DFT results

Crystal & Space group & Method & Calculated smallest direct band-gap energy E$_{g}$,dir [eV] \\
\hline
C1 Ga3 N3 Si1 & Pmn2$_{1}$, No. 31 & HSE06 & 3.51 \\